First-principles data

Crystal	Case	Method	Remark	Bulk-to-free-surface segregation energy of an interstitial solute, bulk MoSi2 to MoSi2 fracture surface (negative ⇒ segregation favoured) [eV]
interstitial F at the coincidence interface of tetragonal MoSi2(110) with N-terminated WC-type TaN(0001)	one solute atom per 0.71 nm², matched at 4:9 surface cells, rotated by 0.1°, TaN strained by 2.8% and 2.5%	r²SCAN	not checked against measurements; an idealized interface, with no sites tried inside the TaN; the fracture surfaces are metastable; the host has moments that may be an artifact	-7.21